According to r2SCAN, of the electrons alone, at long wavelengths, Na2PdO3 (C2/m) has a refractive index of 2.360 and a birefringence of 0.629.

At the r2SCAN, of the electrons alone level, TlC2O2 (C2/m) shows a refractive index of 1.979 and a birefringence of 0.426.

At the r2SCAN, of the electrons alone, at long wavelengths level, CsYO2 (P63/mmc) shows a refractive index of 1.953 and a birefringence of 0.043.

According to r2SCAN, of the electrons alone, at long wavelengths, ordered NaBa0.75Sr0.25H3 (Pm) has a refractive index of 1.894 and a birefringence of 0.025.

At the r2SCAN, of the electrons alone, at long wavelengths level, lacroixite (NaAl(PO4)F) shows a refractive index of 1.570 and a birefringence of 0.023.

At the r2SCAN, of the electrons alone, at long wavelengths level, Sr3CaSb2O (Immm) shows a refractive index of 2.698 and a birefringence of 0.102.

According to r2SCAN, of the electrons alone, at long wavelengths, Ca10O(PO4)6 (P-6) has a refractive index of 1.674 and a birefringence of 0.004. When Ca10O(PO4)6 (voelckerite (apatite group)) is measured, the refractive index is 1.633 (at 589 nm).

According to r2SCAN, of the electrons alone, at long wavelengths, Rb2Ti2O5 (C2/m) has a refractive index of 1.840 and a birefringence of 0.100.

At the r2SCAN, of the electrons alone, at long wavelengths level, AsF3 (Pna21) shows a refractive index of 1.465 and a birefringence of 0.018.

At the PBEsol, of the electrons alone level, brannerite-type ZnV2O6 (C2/m) shows a refractive index of 2.456 and a birefringence of 0.307.

According to r2SCAN, of the electrons alone, at long wavelengths, LiAl(CN2)2 (C2/m) has a refractive index of 1.854 and a birefringence of 0.583.

According to r2SCAN, of the electrons alone, at long wavelengths, Lu3GaZr2F20 (P1) has a refractive index of 1.490 and a birefringence of 0.009.

At the r2SCAN, of the electrons alone, at long wavelengths level, LiThCuAs2 (P3m1) shows a refractive index of 3.792 and a birefringence of 0.129.

At the r2SCAN, of the electrons alone, at long wavelengths level, Na5LuW4O16 (C2/m) shows a refractive index of 1.687 and a birefringence of 0.104.

At the r2SCAN, of the electrons alone, at long wavelengths level, CuTaCl6 (R-3) shows a refractive index of 2.527 and a birefringence of 0.117.

According to r2SCAN, of the electrons alone, at long wavelengths, Ra3Ga3NbSi2O14 (P321) has a refractive index of 1.844 and a birefringence of 0.054.

At the r2SCAN, of the electrons alone, at long wavelengths level, Cs2WO4 (P-3m1) shows a refractive index of 1.628 and a birefringence of 0.015.

At the r2SCAN, of the electrons alone, at long wavelengths level, HgAs2O6 (P-31m) shows a refractive index of 2.091 and a birefringence of 0.058.

At the r2SCAN, of the electrons alone, at long wavelengths level, K2GeO2S (C2/m) shows a refractive index of 1.682 and a birefringence of 0.180.

According to r2SCAN, of the electrons alone, at long wavelengths, TlAu(CN)4 (C2/m) has a refractive index of 1.667 and a birefringence of 0.253.

At the r2SCAN, of the electrons alone, at long wavelengths level, Pb(SCN)2 (C2/c) shows a refractive index of 2.229 and a birefringence of 0.573.

At the r2SCAN, of the electrons alone, at long wavelengths level, CuBeAlTe3 (I-42d) shows a refractive index of 2.815 and a birefringence of 0.001.

According to r2SCAN, of the electrons alone, at long wavelengths, Rb2Na2BaP2 (R-3m) has a refractive index of 2.550 and a birefringence of 0.087.

At the r2SCAN, of the electrons alone level, ZnBe3Te4 (I-42m) shows a refractive index of 2.672 and a birefringence of 0.012.

According to r2SCAN, of the electrons alone, AlRhO3 (C2/m) has a refractive index of 2.275 and a birefringence of 0.356.

According to r2SCAN, of the electrons alone, at long wavelengths, TlAlF4 (I4/mcm) has a refractive index of 1.657 and a birefringence of 0.111.

At the r2SCAN, of the electrons alone, at long wavelengths level, Sb2Se2S (R-3m) shows a refractive index of 4.189 and a birefringence of 1.440.

At the r2SCAN, of the electrons alone level, NaMgP (P4/nmm) shows a refractive index of 2.434 and a birefringence of 0.216.

At the r2SCAN, of the electrons alone, at long wavelengths level, SrAlSiH (P3m1) shows a refractive index of 3.358 and a birefringence of 0.357.

According to r2SCAN, of the electrons alone, at long wavelengths, La4O4SeS (P-3m1) has a refractive index of 2.240 and a birefringence of 0.022.

According to r2SCAN, of the electrons alone, AgTaO3 (F-43m) has a refractive index of 2.339 and a birefringence of 0.000.

According to r2SCAN, of the electrons alone, at long wavelengths, PbScO2F (P4/mmm) has a refractive index of 2.407 and a birefringence of 0.086.